First-principles data

clean (0001) surface of ruthenium, surface Ru atom (bonded to 9 Ru, and to C of the adsorbate; level with the adsorbate-free surface's top heavy atom; one of 2 alike) beside intact adsorbed CoCp2, 0.99 nm⁻² coverage by r2SCAN ΔSCF on r2SCAN+rVV10 geometries (remark: its lab check passed, but had no case like this; may be in another magnetic state) → Ru 3d5/2 core-level binding energy relative to E$_F$ (calibrated against one experimental peak) 279.35 eV, ruthenium 3d5/2 core-electron binding energy shift (ΔCEBE) from the same level in the substrate -0.65 eV, Ru 3d5/2 core-level shift excluding final-state screening, relative to the same line of the substrate -0.36 eV, final-state contribution to the Ru 3d5/2 core-level shift relative to the substrate peak -0.29 eV